| formula | space group | case | functional | result |
|---|---|---|---|---|
| WCoP (111) | Pnma | spin-paired calculation | r²SCAN | surface formation energy 2.16 J m-2 |
| SrYPd2 | P4/mmm | - | r²SCAN | V/N 23.4 A^3/atom |
| H2P–Si(μ-O)Si(O)–OH dimer subjected to −0.5% strain | - | - | GGA-PBE | strain and steric energy 0.55 eV per dimer; ionisation energy 4.89 eV |
| Cu6Ga4S9 | Cm | - | r²SCAN | V/N 18.0 A^3/atom |
| HfPd2 (001) | I4/mmm | - | r²SCAN | work function Φ 4.48 eV |
| Si: silicon with 2 C and 1 Ni added, and 1 Si removed, structure b342d0 | - | - | r²SCAN | energy relative to the initial configuration -2.26 eV |
| LuAc2Mg | Fm-3m | - | r²SCAN | E_form 0.03 eV atom⁻¹ |
| UPt3Ge | P4mm | - | r²SCAN | ρ 15.72 g cm⁻³; ΔE vs. competing phases -24 meV atom⁻¹; crystal binding energy relative to isolated atoms 6.08 eV atom⁻¹; electronic DOS g(EF) 0.38 per eV per atom |
| Li5Pb2Cl13 (10-2) | P-1 | - | HSE06, with the vacuum from r2SCAN+rVV10 | HSE06 depth of the valence band maximum below the vacuum level 8.25 eV; HSE06 electron affinity 5.87 eV |
| LaCuBiSb | P4/nmm | - | r²SCAN | magnetization M 0.00 Bohr magnetons per atom |
| Ti2WAl2C4 | R-3m | - | r²SCAN | ρ 6.32 g cm⁻³; ΔE vs. competing phases 104 meV atom⁻¹; crystal binding energy relative to isolated atoms 6.57 eV atom⁻¹; electronic DOS g(EF) 0.23 per eV per atom |
| Cs3Mg(PH2)2(PO4) | P-1 | - | r²SCAN | V/N 22.5 A^3/atom |
| sample of BP with 10^19.65 Be and 10^15.4 N dopant atoms per cubic centimeter that was grown at 1100 °C (anion share 0.5, hydrogen pressure 10^−1 bar) before annealing at 700 °C | - | - | VASP (PBEsol with hybrid band edges) | log₁₀ of the valence-band hole concentration in cm⁻³ 19.64; log10 of the compensating charge density in e/cm³ 17.46; log10 concentration at the solubility limit (at./cm³) 17.39; thermodynamic supersaturation 0.494 eV |
| Y2MgNi2 | P4/mbm | - | r²SCAN | V/N 20.2 A^3/atom |
| Li2CdCl4 | Pbam | - | r2SCAN+rVV10 | ρ 3.14 g cm⁻³; crystal binding energy relative to isolated atoms 3.21 eV atom⁻¹ |
| Pr2Ni2In (201) | P4/mbm | spin-paired calculation | r²SCAN | work function Φ 3.17 eV |